Simulation summary

1. La₂O₆SnSr [R3̄, no. 148]: r2SCAN with spin–orbit coupling r2SCAN gap with SOC 4.41 eV
2. GaNaO₆Pb₂ [R3, no. 146]: r2SCAN with spin–orbit coupling r2SCAN gap with SOC 0.84 eV
3. Br₄Cs₂F₂Zr [C2/m, no. 12]: r2SCAN with spin–orbit coupling r2SCAN gap with SOC 3.34 eV
4. CaS₂Sr [P4/nmm, no. 129]: r2SCAN with spin–orbit coupling r2SCAN gap with SOC 2.80 eV
5. C2H9N4NaO3S [P-1]: r2SCAN with spin–orbit coupling r2SCAN gap with SOC 3.67 eV
6. YbCN2 [Pnma]: r2SCAN with spin–orbit coupling r2SCAN gap with SOC 0.26 eV
7. Ca5P3F [P63/mcm]: r2SCAN with spin–orbit coupling r2SCAN gap with SOC 1.01 eV
8. BaTiPoO6 [P-31c]: r2SCAN with spin–orbit coupling r2SCAN gap with SOC 1.84 eV